DFT results

| Formula | System | Functional | Remark | Overall barrier (without zero-point energy) [eV] |
|---|---|---|---|---|
| near-surface diffusion of C deeper into Al/Co-terminated CoAl(110) | 1.5 C atoms/nm², from its most stable site on the surface to that up to 2.15 Å deep | r2SCAN+rVV10 on rescaled rev-vdW-DF2 geometries | not checked against measurements; the slab may have a lower magnetic state | 1.48 |